crystal & system & theory & remark & nuclear quadrupole coupling constant C_Q of ¹⁷O [MHz] \\
\hline
a-InGaZnO4 & O atom (bonded to 2 In, 1 Ga and 1 Zn; 3.32 Å from the defect) at interstitial H (charge -1; as a hydroxyl; nearest metals Zn at 2.6 Å, Zn at 2.7 Å, In at 2.7 Å, In at 2.9 Å and Zn at 3.4 Å) & HSE06 on r2SCAN geometries & such values missed their lab check; a learned potential made the glass; it may ionize in a larger cell; metals trap two of the electrons, and in HSE06 such forms are almost never as stable as charge +1 & 1.53 \\